Simulation summary

With r²SCAN, we obtain for Mg$_2$HfRh$_4$In in P4/mmm a density ρ of 9.977 g/cc, an average nearest-neighbor distance ⟨d$_{NN}$⟩ of 2.726 Å, a unit-cell parameter a of 4.444 Å, a lattice parameter c of 6.351 Å and a mean Hf-site bond distance (CN = 8) of 2.721 Å.